r2SCAN gives a (100)-oriented triclinic Hf8O15 surface (P1) (remark: may be polar) a specific surface energy of 1.46 J/m^2.
r2SCAN+U+rVV10 gives a (10-10)-oriented trigonal Tl3V5O14 surface (P31m) a specific surface energy of 0.64 J/m^2.
the study of doping limits (r2SCAN, against HSE06's band edges) gives cubic ordered Ga0.75Al0.25P (P-43m) a p-type doping limit above the VBM of -0.38 eV, an n-type Fermi-level pinning position below the conduction band edge of -0.29 eV and a larger of the doping-limit offsets EC − E_lim(n) and E_lim(p) − EV of -0.29 eV.
r2SCAN+rVV10 gives Rb4LiSc2CuP4 (P-42m) a volumetric mass density of 3.43 g/cm³, an energy above the convex hull of competing phases of 24 meV per atom and a cohesive energy per atom of 3.50 eV/atom.